According to hybrid DFT (HSE06), Ca2PtSe [P4/mmm] has an average electron effective mass of 0.17 m0.